First-principles data

zircon-type LuPO4 (I41/amd), at 6 GPa
functional: HSE06+BSE
remark: doubtful
exciton binding energy (lowest direct state): 2.110 eV
lowest bright exciton energy: 6.273 eV
refractive index at λ = 589 nm from the Bethe–Salpeter equation: 1.847
measured: LuPO4 (I41/amd) at ambient pressure: refractive index 1.855 (at 589 nm, along c)

AgGaPH (P3m1)
functional: HSE06
CBM effective mass: 0.32 m_e